Calculated properties

Crystal & Symmetry & System & Theory & Remark & Result & experimental value \\
\hline
Ag2SiSe3 & No. 14 & - & r2SCAN & - & incompressibility 36 GPa & - \\
Ga3AsSe3 & No. 8 & - & HSE06 & - & calculated band gap E_g 1.31 eV & Ga2.25As0.75Se2.25 (alloy, sphalerite, F-43m): band gap = 1.7 eV (conductivity and Hall vs temperature) \\
AgSbS & No. 62 & - & HSE06 & - & p-type Fermi surface complexity factor calculated with the HSE06 hybrid functional 1.0; m_h* in the lightest direction (HSE06) 0.23 m0; maximum effective mass of holes over all directions with the HSE06 hybrid functional 0.75 m0; smallest HSE06-calculated vertical energy distance from the hole band to the next band near the VB edge 0.09 eV; assured hole Fermi surface complexity factor (HSE06) 1.0; assured hole DOS mass m_dh calculated with the HSE06 hybrid functional 0.41 m0 & - \\
Sr6Ge2O & No. 14 & - & r2SCAN+rVV10 & - & incompressibility 30 GPa & - \\
Ag2CdSiSe2S2 & No. 5 & - & HSE06 & - & calculated direct band gap 1.86 eV; calculated band-gap energy (incl. SOC) 1.70 eV & - \\
In4Sb3As & P-43m & Cd on In's site & a hydrogen-like model (on r2SCAN+rVV10's band mass) & a hydrogen-like estimate & ionization energy of the deepest defect level, measured from the nearer band edge 0.02 eV; Cd acceptor binding energy measured from the VBM 0.02 eV & - \\
BaSrPrNbO6 & P21 & - & HSE06 & 4f levels left out & calculated band gap E_g 4.63 eV & - \\
Mg36C & P-3m1 & no spin & r2SCAN & - & ρ 1.80 g/cm^3; E_coh 1.84 eV per atom; N(E_F) 0.367 per eV per atom & - \\
Cu2AlBO4 & No. 82 & - & r2SCAN & - & magnetization M 0.00 μB/atom & - \\
Re2Al & No. 139 & (107)-oriented surface & RPBE & - & work function 4.16 eV & - \\
Sc8OsAg2 & No. 12 & - & r2SCAN & - & formation energy per atom -0.25 eV per atom & - \\
TaRu2Be & No. 225 & - & r2SCAN & - & formation energy per atom -0.41 eV per atom & - \\